{"compound": "trigonal Cd₃Sb₂", "space_group": "P3̄m1", "method": "SCAN", "electronic density of states near the Fermi level (within about 0.2 eV) [states/eV per atom]": 0.307}
{"compound": "YAu5As", "space_group": "P4/mmm", "system": "on the lattice of YPt5As", "method": "vdW-DF3-opt2", "electronic density of states near the Fermi level (within about 0.2 eV) [states/eV per atom]": 0.406}
{"compound": "tetragonal Mg₂ScPd₃", "space_group": "P4/mmm", "system": "[110] axis strained uniaxially by +1.5%", "method": "r²SCAN+SOC", "electronic density of states near the Fermi level (within about 0.2 eV) [states/eV per atom]": 0.423, "E_strain [meV per atom]": 1.457, "stress along the uniaxial loading direction (positive for tension) [GPa]": 1.681}
{"compound": "AlZrZn2", "space_group": "Amm2", "method": "HSEsol", "electronic density of states near the Fermi level (within about 0.2 eV) [states/eV per atom]": 0.440, "average band velocity magnitude at EF [10⁵ m/s]": 5.291}
{"compound": "monoclinic ZrW₂SSe₅", "space_group": "Cm", "method": "HSE", "remark": "doubtful", "electronic density of states near the Fermi level (within about 0.2 eV) [states/eV per atom]": 0.148}
{"compound": "trigonal HfMoSi₂C₄", "space_group": "P3m1", "system": "+2% (0001) biaxial strain, out-of-plane dimension fixed", "method": "HSE", "remark": "doubtful: the average over energy may be far from the value at the Fermi level itself, and can even change the other way", "electronic density of states near the Fermi level (within about 0.2 eV) [states/eV per atom]": 0.256}
{"compound": "tetragonal La₃Cu", "space_group": "P4/mmm", "method": "LDA", "electronic density of states near the Fermi level (within about 0.2 eV) [states/eV per atom]": 1.469, "average band velocity magnitude at EF [10⁵ m/s]": 3.048}
{"compound": "orthorhombic Rh₂PtCuAl₄", "space_group": "C222", "method": "HSE12s", "electronic density of states near the Fermi level (within about 0.2 eV) [states/eV per atom]": 0.236}
{"compound": "D019 Ni₃Sn", "system": "[11̄00] axis strained uniaxially by -2.4%", "method": "r²SCAN+SOC", "electronic density of states near the Fermi level (within about 0.2 eV) [states/eV per atom]": 0.573, "E_strain [meV per atom]": 5.364, "stress along the uniaxial loading direction (positive for tension) [GPa]": -5.574}
{"compound": "Mn2GaB6", "space_group": "R-3m", "method": "GGA-PBEsol", "electronic density of states near the Fermi level (within about 0.2 eV) [states/eV per atom]": 0.386, "near-EF spin polarization [%]": 45.88, "polycrystalline shear modulus in the Voigt-Reuss-Hill approximation [GPa]": 89.63, "VRH Young's modulus [GPa]": 235.1, "elastic stiffness c11 [GPa]": 469.1, "elastic stiffness c12 [GPa]": 177.6}
{"compound": "tetragonal Sc₃Si₂", "space_group": "P4/mbm", "method": "r²SCAN+SOC", "electronic density of states near the Fermi level (within about 0.2 eV) [states/eV per atom]": 0.931}
{"compound": "tetragonal W₅Al", "space_group": "P4/mmm", "method": "LAK", "electronic density of states near the Fermi level (within about 0.2 eV) [states/eV per atom]": 0.868}
{"compound": "rhombohedral RhIr₂Al₄", "space_group": "R3̄m", "system": "cell parameters taken from RhCo₂Al₄", "method": "r²SCAN+SOC", "electronic density of states near the Fermi level (within about 0.2 eV) [states/eV per atom]": 0.358}
{"compound": "monoclinic CuPt₇Ge₂", "space_group": "Cm", "method": "r²SCAN", "remark": "doubtful", "electronic density of states near the Fermi level (within about 0.2 eV) [states/eV per atom]": 0.481}
{"compound": "Cu2GaFeTe4", "space_group": "I-4", "method": "LDA", "electronic density of states near the Fermi level (within about 0.2 eV) [states/eV per atom]": 0.683, "near-EF spin polarization [%]": -21.96, "highest spin moment of any atom [μB]": 2.676}
{"compound": "monoclinic Ta₃Mo₅", "space_group": "C2", "method": "AM05", "electronic density of states near the Fermi level (within about 0.2 eV) [states/eV per atom]": 0.517}